## Cu(111) (clean surface), reaction Ru(EtCp)(dmpd) → Ru(dmpd)* + EtCp* (Ru(EtCp)(dmpd) = (2,4-dimethylpentadienyl)(ethylcyclopentadienyl)ruthenium) at a full inhibitor layer of 3-hexyne (bound by hexyne → C6H9* + ½ H2; 2.7 per nm²), lateral cell area 1.48 nm², under 10 Pa of gas
transition-state theory on rev-vdW-DF2//r²SCAN+rVV10 results
remark: not checked against measurements; a surface atom is drawn up, over an unknown barrier; from a constrained structure, not a true saddle; with estimated vibrations
log10 of the surface reaction rate constant relative to the adsorbed state, k in s⁻¹, T = 250 °C: -18.5

## a-HfO2 with 6.7 F/nm², reaction Ru(tmm)(CO)3 → Ru(tmm)(CO)2* + CO (Ru(tmm)(CO)3 = tricarbonyl(trimethylenemethane)ruthenium) at a full inhibitor layer of butanethiol (bound by BuSH + F* → C4H9S* + HF; 4.2 per nm²), less one molecule per cell,, 1.19 nm² supercell
rev-vdW-DF2//r²SCAN+rVV10 results
remark: not checked against measurements; one patch of a glass that a learned potential made; the slab has a lower form
energy of the transition state with respect to the separated reactants: 1.24 eV
Ea from the adsorbed state: 1.88 eV
transition-state destabilization by the inhibitor (positive if raised), inhibited minus uninhibited surface at their respective best sites: 0.34 eV
reaction energy with the products still adsorbed, referenced to the separated reactants: 1.10 eV
net reaction energy with reactants and products at infinite separation: 1.11 eV

## bare TiN(100), reaction [C2F3O2]* + Mo(CO)6 → [C2F3O2]Mo(CO)5* + CO at a full inhibitor layer of CF3COOH (bound by CF3COOH → C2O2F3* + ½ H2; 5.6 per nm²), 1.78 nm² cell, gas at 10 Pa
transition-state theory on rev-vdW-DF2//r²SCAN+rVV10 results
remark: not checked against measurements; from a constrained structure, not a true saddle; the final products' energy is unknown; with estimated vibrations
log10 of net reaction events per site per second at 150 °C, disregarding competing reactions: -85.5
log10 of net reaction events per site per second at 250 °C, disregarding competing reactions: -69.6
log10 of net reaction events per site per second at 350 °C, disregarding competing reactions: -58.7

## amorphous SiO2 with 4.1 OH/nm², reaction C10H23OSi* + H* → C10H24OSi at a full inhibitor layer of (dimethylamino)dimethyl(octyl)silane (bound by SiMe2(nOct)(NMe2) + H* → SiC10H23* + C2H7N; 2.8 per nm²), 1.45 nm² supercell
optB88-vdW//r²SCAN+rVV10 results
remark: r2SCAN+rVV10 missed its lab check on layers' densities and losses; a higher saddle may lie on the way; an unconfirmed saddle; one patch of a glass that a learned potential made; the slab has a lower form
energy barrier: 1.61 eV

## H-covered Ru(0001) (1 ML, fcc sites), reaction Hf(MeCp)2Me(OMe) → C14H19HfO* + H* (by C-H scission; Hf(MeCp)2Me(OMe) = methoxo(methyl)bis(methylcyclopentadienyl)hafnium), 1.01 nm² supercell
r²SCAN+rVV10 results
remark: this method missed its lab check on barriers
energy of the transition state with respect to the separated reactants: 0.70 eV

## W(110) (clean surface), reaction [C3H2N2]H* + MoCl5 → [C3H2N2]MoCl4* + HCl at a full inhibitor layer of imidazole (bound by imidazole → C3H3N2* + ½ H2; 6.1 per nm²), 1.48 nm² supercell
r²SCAN+rVV10 results
remark: not checked against measurements; from a constrained structure, not a true saddle
energy of the transition state with respect to the separated reactants: -1.38 eV

## bare β-Mo2N(001), reaction HfCl4 → HfCl3* + Cl*, 1.44 nm² supercell
rev-vdW-DF2//r²SCAN+rVV10 results
remark: r2SCAN+rVV10 missed its lab check on barriers; its electronic state is in doubt; r2SCAN+rVV10's magnetism here may be an artefact; the slab has a lower form
Ea from the adsorbed state: 0.84 eV
energy of the transition state with respect to the separated reactants: -2.69 eV

## GaN(0001), with OH on three in four of the top Ga atoms and H2O on the rest, reaction O-H* + MoCl5 → O-MoCl4* + HCl, 1.05 nm² cell, gas at 10 Pa
transition-state theory on optB88-vdW//r²SCAN+rVV10 results
remark: r2SCAN+rVV10 missed its lab check on sticking probabilities; a higher saddle may lie on the way; a lower, reacted state exists; includes a surface proton's move; other bonds change too; the polar slab has an unscreened field; the slab has a lower form
Arrhenius activation energy of the reaction from the adsorbed state at 250 °C: 1.10 eV
log10 of the surface reaction rate constant relative to the adsorbed state, k in s⁻¹, T = 250 °C: 1.9

## wurtzite CoO(0001) with 5.7 bridging OH per nm² (a model of cobalt's native oxide), carrying the product of Ru(EtCp)2 → C14H17Ru* + H* (by C-H scission, and then H2O leaves to the gas, taking the surface's OH with it), reaction Ru(EtCp)(C7H8)* + H2 → RuH(C7H8)* + EtCpH, 1.40 nm² cell, gas at 10 Pa
transition-state theory on r²SCAN+rVV10 results
remark: not checked against measurements; other bonds change too; the precursor's own reaction is doubtful
activation energy from the local Arrhenius slope for gaseous product desorption at 250 °C: 1.02 eV
log10 of the attempt frequency for desorption of the volatile product in s⁻¹ at 250 °C: 17.6
lg(k_des/s⁻¹) for gaseous product desorption, T = 250 °C: 7.7

## hydrogen-terminated silicon (110) surface with one H atom on each topmost Si, reaction Si-H* + GeCl4 → Si-Cl* + GeHCl3, lateral cell area 1.25 nm², under 10 Pa of gas
transition-state theory on r²SCAN+rVV10 results
remark: this method missed its lab check on sticking probabilities
log10 of net reaction events per site per second at 150 °C, disregarding competing reactions: -17.6
log10 of net reaction events per site per second at 250 °C, disregarding competing reactions: -14.2
log10 of net reaction events per site per second at 350 °C, disregarding competing reactions: -11.9
log10 of net reaction events per site per second at 450 °C, disregarding competing reactions: -10.2